Calculated properties

Sc₃Hf₄NbN₈ (space group R3̄m) by r2SCAN → real relative permittivity (n² − k²) at 633 nm -10, absorptive part ε2 of the complex permittivity for 633 nm light 3.0
YMg₄Ni (space group Pmma) by r2SCAN → real relative permittivity (n² − k²) at 633 nm -11, absorptive part ε2 of the complex permittivity for 633 nm light 21
HgMo₆S₈ Chevrel phase by r2SCAN → real relative permittivity (n² − k²) at 633 nm 15, absorptive part ε2 of the complex permittivity for 633 nm light 17
Pr₃Ni₄Ge₄ (space group Immm) by r2SCAN → real relative permittivity (n² − k²) at 633 nm -3.4, absorptive part ε2 of the complex permittivity for 633 nm light 13
Hf₃PtAl₃Si₂ (space group P6̄2m) by r2SCAN → real relative permittivity (n² − k²) at 633 nm 6.4, absorptive part ε2 of the complex permittivity for 633 nm light 25
CuZn2GeSe4 (space group I-42m) by r2SCAN → real relative permittivity (n² − k²) at 633 nm 7.5, absorptive part ε2 of the complex permittivity for 633 nm light 4.2
Zr₃As₂ (space group Pnma) by r2SCAN → real relative permittivity (n² − k²) at 633 nm 1.6, absorptive part ε2 of the complex permittivity for 633 nm light 18
Pr₂Ni₅B₄ (space group C2/m) by r2SCAN → real relative permittivity (n² − k²) at 633 nm -1.3, absorptive part ε2 of the complex permittivity for 633 nm light 17
Mg2ZrPd9 (space group P4/mmm) by r2SCAN → real relative permittivity (n² − k²) at 633 nm 12, absorptive part ε2 of the complex permittivity for 633 nm light 32
Sc₅Ir₆Ga (space group Immm) by r2SCAN → real relative permittivity (n² − k²) at 633 nm -5.7, absorptive part ε2 of the complex permittivity for 633 nm light 16
Co₃Si (space group Fm3̄m) by r2SCAN → real relative permittivity (n² − k²) at 633 nm 12, absorptive part ε2 of the complex permittivity for 633 nm light 22
Ta₅As₄ (space group I4/m) by r2SCAN → real relative permittivity (n² − k²) at 633 nm 2.1, absorptive part ε2 of the complex permittivity for 633 nm light 18
Zr₄PTe₄ (space group C2/m) by r²SCAN+rVV10 → real relative permittivity (n² − k²) at 633 nm 9.4, absorptive part ε2 of the complex permittivity for 633 nm light 20
AgAl (space group P4/nmm) by r2SCAN → real relative permittivity (n² − k²) at 633 nm -15, absorptive part ε2 of the complex permittivity for 633 nm light 20
CeIr5 (space group P6/mmm) by r2SCAN → real relative permittivity (n² − k²) at 633 nm -17, absorptive part ε2 of the complex permittivity for 633 nm light 25
Zr₃PdPt₂Al₃ (space group P6̄2m) by r2SCAN → real relative permittivity (n² − k²) at 633 nm 5.4, absorptive part ε2 of the complex permittivity for 633 nm light 33